Calculated properties

- amorphous In-Ga-Zn oxide (In:Ga:Zn = 4:1:1), O atom (neighbours In at 2.10 Å (which has 5 O), In at 2.15 Å (5 O), In at 2.18 Å (4 O); 2.34 Å from the defect) at an O vacancy with one H 3.6 Å away (charge -1; as H on metal; the missing O was bonded to 2 In, 1 Ga and 1 Zn; the metals nearest to the vacant site are Zn at 1.8 Å, In at 1.8 Å, Zn at 2.5 Å, In at 2.7 Å and In at 3.5 Å): DFT (r2SCAN) (remark: such values missed their lab check; a learned potential made the glass; it may ionize in a larger cell; metals trap two of the electrons, and in HSE06 such forms are almost never as stable as charge +1) quadrupole coupling C_Q of ¹⁷O 5.78 MHz, field-gradient asymmetry η 0.18